Calculated properties

formula; symmetry; case; theory; remark; result; observed
ordered Mg0.6Zn0.4O; R-3m, no. 166; copper substitutional on magnesium (Cu_Mg) (site 2 of 2), 1-in-12 replacement; HSEsol; -; "calculated widest gap near the Fermi level 1.790 eV; calculated gap between filled and empty levels 0.000 eV; net spin moment of the cell 1 μB; largest spin moment on one atom 0.628 μB"; -
Cd3Se2Te; P3m1; -; revPBE+D3(BJ); -; "calculated widest gap near the Fermi level 0.244 eV; calculated gap between filled and empty levels 0.244 eV"; -
PbSnSTe; R3m, no. 160; -; HSE06@PBE; -; "calculated widest gap near the Fermi level 0.489 eV; calculated gap between filled and empty levels 0.489 eV"; -
ZnGa2Se4 (zinc gallium selenide); I-4, no. 82; indium substitutional on zinc (In_Zn), (001)-oriented, in-plane biaxial strain of +3%, 1 of 5 sites doped; HSE; -; "calculated widest gap near the Fermi level 1.671 eV; calculated gap between filled and empty levels 0.000 eV; largest spin moment on one atom 0.113 μB"; undoped ZnGa2Se4 (defect chalcopyrite, I-4): band gap 2.2 eV (298 K, approximate)
Sn3N4 (tin nitride); P31c, no. 159; neutral tin vacancy (V_Sn) (site 1 of 2), 28 atoms per supercell; PBE0; -; "calculated widest gap near the Fermi level 1.958 eV; calculated gap between filled and empty levels 1.958 eV; net spin moment of the cell 4 μB; largest spin moment on one atom 0.745 μB"; undoped Sn3N4 (γ, spinel, Fd-3m): band gap 1.55 eV
Ga3P2As; P-4m2, no. 115; neutral arsenic vacancy (V_As), 24 atoms per supercell; HSE06+D3(BJ); -; "calculated widest gap near the Fermi level 0.729 eV; calculated gap between filled and empty levels 0.000 eV"; -
2H-Si0.5Ge0.5; -; aluminum substitutional on silicon (Al_Si), 1-in-18 replacement; GGA-PBE; -; "calculated widest gap near the Fermi level 0.372 eV; calculated gap between filled and empty levels 0.000 eV"; Si0.5Ge0.5 (alloy, amorphous): optical gap 1.45 eV (film, hydrogenated a-Si,Ge:H, about 50 at.% Ge, glow discharge, Tauc plot)
Sb2S3; R-3m, no. 166; -; HSE06@PBE; -; "calculated widest gap near the Fermi level 0.578 eV; calculated gap between filled and empty levels 0.578 eV"; Sb2S3 (Pnma): band gap 1.7 eV (0 K)
ordered Ge0.25Si0.75O2; Cmmm, no. 65; neutral antisite silicon on the germanium sublattice (Si_Ge), 48 atoms per supercell; DFT-LDA; -; "calculated widest gap near the Fermi level 3.625 eV; calculated gap between filled and empty levels 3.625 eV"; -
Hf3GeO8; P-43m; -; HSE06@PBE; -; "calculated widest gap near the Fermi level 6.217 eV; calculated gap between filled and empty levels 6.217 eV"; -
ordered Sn0.5Si0.5O2; P21, no. 4; nitrogen substitutional on oxygen (N_O) (site 7 of 8), 1-in-16 replacement; GGA-PBEsol; -; "calculated widest gap near the Fermi level 1.863 eV; calculated gap between filled and empty levels 0.800 eV"; -
InGaO3; R3c; -; mBJ; -; "calculated widest gap near the Fermi level 3.455 eV; calculated gap between filled and empty levels 3.455 eV"; InGaO3 (β-Ga2O3 type, C2/m): band gap 3.3 eV (approximate)
LaTaN2O; Fmmm, no. 69; -; WC; -; "calculated widest gap near the Fermi level 0.579 eV; calculated gap between filled and empty levels 0.579 eV"; LaTaN2O (perovskite): optical gap 2.0 eV (powder, from absorption onset wavelength, diffuse reflectance)
Ga2AlAsSb2; Imm2, no. 44; neutral antisite arsenic on the antimony sublattice (As_Sb) (next to 4 Ga), 30 atoms per supercell; HSE06@PBE; -; "calculated widest gap near the Fermi level 0.957 eV; calculated gap between filled and empty levels 0.957 eV"; -
ordered SnS1.5Se0.5; P3m1, no. 156; nitrogen substitutional on sulfur (N_S) (site 6 of 6), 1-in-18 replacement; PBE0; doubtful; "calculated widest gap near the Fermi level 1.815 eV; net spin moment of the cell 1 μB"; -
zinc-blende SiC; -; nitrogen substitutional on carbon (N_C), 1-in-27 replacement; WC; -; "calculated widest gap near the Fermi level 1.240 eV; calculated gap between filled and empty levels 0.000 eV"; undoped SiC (3C, F-43m): band gap 2.2 eV (bulk)
fluorite-type SrF2; -; selenium substitutional on fluorine (Se_F), 1-in-16 replacement; mBJ; -; "calculated widest gap near the Fermi level 7.308 eV; calculated gap between filled and empty levels 0.000 eV"; -
GeSi2N4; P21/m, no. 11; -; HSE; -; "calculated widest gap near the Fermi level 5.275 eV; calculated gap between filled and empty levels 5.275 eV"; -
Zr3N4 (zirconium nitride); I41/amd, no. 141; neutral zirconium vacancy (V_Zr) (6-fold site), 28 atoms per supercell; r²SCANh; -; "calculated widest gap near the Fermi level 0.639 eV; calculated gap between filled and empty levels 0.000 eV; net spin moment of the cell 2 μB; largest spin moment on one atom 0.316 μB"; "undoped Zr3N4 (cubic Th3P4 type, I-43d): band gap 1.6 eV (direct; spectroscopy combined with theory, soft X-ray spectroscopy)"
SiO2; Cm, no. 8; neutral oxygen vacancy (V_O) (site 13 of 14), 36 atoms per supercell; PBE+D3(BJ); -; "calculated widest gap near the Fermi level 5.292 eV; calculated gap between filled and empty levels 5.292 eV"; undoped SiO2 (phase not stated): band gap 9.1 eV (298 K)
Al3NP2; P3m1, no. 156; -; r²SCAN; -; "calculated widest gap near the Fermi level 0.595 eV; calculated gap between filled and empty levels 0.595 eV"; -
HfGeO4; Pmn21; -; GGA-PBE; -; "calculated widest gap near the Fermi level 1.946 eV; calculated gap between filled and empty levels 1.946 eV"; -
ScAlO3 (scandium aluminum oxide); Cm, no. 8; titanium substitutional on scandium (Ti_Sc) (4-fold site), dopant: Ti, 25%; HSE; -; "calculated widest gap near the Fermi level 3.044 eV; calculated gap between filled and empty levels 2.284 eV; net spin moment of the cell 1 μB; largest spin moment on one atom 0.779 μB"; -
ordered In0.5Al0.5N; Cm, no. 8; phosphorus substitutional on nitrogen (P_N) (site 6 of 6), 1-in-18 replacement; r²SCAN; -; "calculated widest gap near the Fermi level 1.126 eV; calculated gap between filled and empty levels 1.126 eV"; In0.5Al0.5N (alloy, wurtzite, P63mc): optical gap 2.56 eV (film, sputtered on sapphire, degenerate n-type 10^20-10^21 cm-3, Burstein-Moss shifted)